DFT results

Compound  System  Theory  Remark  Result
clean W(110)  reaction AlMe3 → C3H8Al* + H* (by C-H scission; AlMe3 = trimethylaluminium) at a full inhibitor layer of bis(dimethylamino)dimethylsilane (bound by SiMe2(NMe2)2 → SiC4H12N* + C2H6N*; 1.3 per nm²), 1.48 nm² cell, gas at 10 Pa  transition-state theory on r2SCAN+rVV10  not checked against measurements; a higher saddle may lie on the way; from a constrained structure, not a true saddle; the top may be a constrained point on the way into the layer; with estimated vibrations  lg(A/s⁻¹) for the forward reaction of the adsorbed reactant, T = 250 °C 12.1; decadic logarithm of the rate coefficient in s⁻¹ for reaction out of the adsorbed state at 250 °C 5.4
bare Mo(110)  reaction [C2H3O]* + Hf(NMe2)4 → NMe2* + [C2H3O]Hf(NMe2)3* (Hf(NMe2)4 = tetrakis(dimethylamido)hafnium) at a full inhibitor layer of acetic acid (bound by AcOH → C2H3O* + O* + ½ H2; 3.9 per nm²), 1.54 nm² cell, gas at 10 Pa  transition-state theory on r2SCAN+rVV10  not checked against measurements; with estimated vibrations  lg(A/s⁻¹) for the forward reaction of the adsorbed reactant, T = 250 °C 9.1; decadic logarithm of the rate coefficient in s⁻¹ for reaction out of the adsorbed state at 250 °C 2.3
clean Ru(0001)  reaction HfCl4 → HfCl3* + Cl* at a full inhibitor layer of acetic acid (bound by AcOH → C2H3O2* + ½ H2; 7.6 per nm²), less one molecule per cell,, 1.57 nm² cell, gas at 10 Pa  transition-state theory on r2SCAN+rVV10  not checked against measurements; the inhibitors move aside, over an unknown barrier; with estimated vibrations  lg(A/s⁻¹) for the forward reaction of the adsorbed reactant, T = 250 °C 13.1; decadic logarithm of the rate coefficient in s⁻¹ for reaction out of the adsorbed state at 250 °C 5.3
bare TiN(100) slab  reaction butanal → C4H7O* + H* (by C-H scission, with the H going to the surface's N), 1.16 nm² cell, gas at 10 Pa  transition-state theory on r2SCAN+rVV10  this method missed its lab check on sticking probabilities; the path was followed in a higher electronic state; with estimated vibrations  lg(A/s⁻¹) for the forward reaction of the adsorbed reactant, T = 250 °C 13.5; decadic logarithm of the rate coefficient in s⁻¹ for reaction out of the adsorbed state at 250 °C 2.3
amorphous SiO2 with 4.1 OH/nm²  reaction [C7H17NO2Si]H* + Hf(NMe2)4 → [C7H17NO2Si]Hf(NMe2)3* + HNMe2 (Hf(NMe2)4 = tetrakis(dimethylamido)hafnium) at a full inhibitor layer of (3-aminopropyl)triethoxysilane (bound by APTES + H* → SiC7H18NO2* + C2H6O; 1.4 per nm²), 1.45 nm² cell, gas at 10 Pa  transition-state theory on r2SCAN+rVV10  not checked against measurements; a higher saddle may lie on the way; one patch of a glass that a learned potential made; the slab has a lower form; with estimated vibrations  lg(A/s⁻¹) for the forward reaction of the adsorbed reactant, T = 250 °C 12.6; decadic logarithm of the rate coefficient in s⁻¹ for reaction out of the adsorbed state at 250 °C 9.0
amorphous Al2O3 with 7.2 OH/nm²  reaction MoCl5 → MoCl4* + Cl* at a full inhibitor layer of pivalic acid (bound by tBuCOOH + OH* → C5H9O2* + H2O; 3.6 per nm²), 1.11 nm² cell, gas at 10 Pa  transition-state theory on r2SCAN+rVV10  not checked against measurements; from a constrained structure, not a true saddle; one patch of a glass that a learned potential made; the slab has a lower form; with estimated vibrations  lg(A/s⁻¹) for the forward reaction of the adsorbed reactant, T = 400 °C 10.3; decadic logarithm of the rate coefficient in s⁻¹ for reaction out of the adsorbed state at 400 °C -15.9
amorphous TiO2 with 4.1 OH per nm²  reaction [C6H6N]* + TiCl4 → Cl* + [C6H6N]TiCl3 at a full inhibitor layer of aniline (bound by aniline + OH* → C6H6N* + H2O; 2.7 per nm²), 1.46 nm² cell, gas at 10 Pa  transition-state theory on r2SCAN+rVV10  not checked against measurements; a lower path may exist; from a constrained structure, not a true saddle; one patch of a glass that a learned potential made; the products lie above the transition state; the top may be a constrained point on the way into the layer; with estimated vibrations  lg(A/s⁻¹) for the forward reaction of the adsorbed reactant, T = 250 °C 12.2; decadic logarithm of the rate coefficient in s⁻¹ for reaction out of the adsorbed state at 250 °C -0.8
β-Si3N4(0001) (surface groups per nm²: 6.0 Si-H, 6.0 NH)  reaction RuO4 → RuO4(H)* (in which the surface's Si-H bond parts, with what it took from the surface in brackets), 1.50 nm² cell, gas at 10 Pa  transition-state theory on r2SCAN+rVV10  this method missed its lab check on sticking probabilities; an electron probably moves on adsorption; the path was followed in a higher electronic state; with estimated vibrations  lg(A/s⁻¹) for the forward reaction of the adsorbed reactant, T = 250 °C 12.4; decadic logarithm of the rate coefficient in s⁻¹ for reaction out of the adsorbed state at 250 °C 8.4
amorphous HfO2 with 6.7 OH/nm², functionalized by O-H* + MoO2Cl2 → O-MoO2Cl* + HCl  reaction MoO2Cl* + H2 → MoHOCl(OH)*, 1.19 nm² cell, gas at 10 Pa  transition-state theory on r2SCAN+rVV10  not checked against measurements; a lower path may exist; one patch of a glass that a learned potential made; with estimated vibrations  lg(A/s⁻¹) for the forward reaction of the adsorbed reactant, T = 250 °C 10.2; decadic logarithm of the rate coefficient in s⁻¹ for reaction out of the adsorbed state at 250 °C -2.8
Cu2O(100) with 5.6 bridging OH per nm² (a model of copper's native oxide)  reaction HfCl4 → HfCl3* + Cl* (with one of the surface's OH pulled off it and onto the Hf), 1.43 nm² cell, gas at 10 Pa  transition-state theory on r2SCAN+rVV10  this method missed its lab check on sticking probabilities; a lower path may exist  lg(A/s⁻¹) for the forward reaction of the adsorbed reactant, T = 250 °C 13.2; decadic logarithm of the rate coefficient in s⁻¹ for reaction out of the adsorbed state at 250 °C 7.7
bare Cu(111)  reaction Hf(NEtMe)4 → Hf(NEtMe)3* + NEtMe* (Hf(NEtMe)4 = tetrakis(ethylmethylamido)hafnium) at a full inhibitor layer of pyridine (bound by pyridine → C5H4N* + ½ H2; 4.7 per nm²), less one molecule per cell,, 1.48 nm² cell, gas at 10 Pa  transition-state theory on r2SCAN+rVV10  not checked against measurements; from a constrained structure, not a true saddle; with estimated vibrations  lg(A/s⁻¹) for the forward reaction of the adsorbed reactant, T = 250 °C 10.9; decadic logarithm of the rate coefficient in s⁻¹ for reaction out of the adsorbed state at 250 °C -22.4